First-principles data

hydroxylated wurtzite ZnO(10-10), with 3.0 terminal OH, 3.0 bridging OH and 3.0 H2O per nm², surface Zn atom (bonded to 3 O, and to S of the adsorbate; 1.4 Å below the adsorbate-free surface's top heavy atom) beside reacted EtSH (split into C2H5S (on Zn) and H2O (with OH from the slab, with no bond to the surface)), coverage 0.75 per nm² by r²SCAN ΔSCF on r²SCAN+rVV10 geometries (remark: its lab check passed, but had no case like this; its calibration, in a metal, may not carry over; other products may be lower) => Zn 2p3/2 binding energy (referenced to the vacuum level of the adsorbate-free surface, calibrated to one measured line) 1025.74 eV